crystal  symmetry  system  theory  remark  result
beta-Ga2O3  No. 12  Ca-Zn pair (Ca_Ga–Zn_Ga)  hybrid DFT (HSE06)  -  net spin moment (charge 0) 2 μB; net spin moment (charge -1) 1 μB; net spin moment (charge -2) 0 μB
monoclinic HfO2  No. 14  Si-Ta pair (Si_Hf–Ta_Hf)  hybrid DFT (HSE06)  -  net spin moment (charge +2) 1 μB; net spin moment (charge +1) 0 μB; net spin moment (charge 0) 1 μB; net spin moment (charge -1) 0 μB
monoclinic ZrO2  No. 14  Cl-La pair (Cl_O–La_Zr)  hybrid DFT (HSE06)  -  net spin moment (charge +4) 0 μB; net spin moment (charge +2) 0 μB; net spin moment (charge 0) 0 μB; net spin moment (charge -1) 1 μB
wurtzite GaN  -  In-vacancy pair (In_Ga–V_Ga)  hybrid DFT (HSE06)  In_Ga–v_Ga can rearrange into a lower defect  net spin moment (charge -1) 2 μB; net spin moment (charge -2) 1 μB; net spin moment (charge -3) 0 μB
alpha-quartz SiO2  P3221  Ga on Si's site next to N on O's site  hybrid DFT (HSE06)  -  net spin moment (charge +1) 1 μB; net spin moment (charge 0) 2 μB; net spin moment (charge -1) 1 μB; net spin moment (charge -2) 0 μB
α-Al2O3  R-3c  N on O's site next to interstitial Cu  hybrid DFT (HSE06)  another spin is within 0.1 eV  net spin moment (charge +3) 3 μB
monoclinic ordered Hf0.5Zr0.5O2  No. 7  W-vacancy pair (W_Hf–V_O), modeled as an ordered alloy  hybrid DFT (HSE06)  -  net spin moment (charge +4) 0 μB; net spin moment (charge +3) 1 μB; net spin moment (charge +1) 1 μB; net spin moment (charge 0) 2 μB; net spin moment (charge -2) 0 μB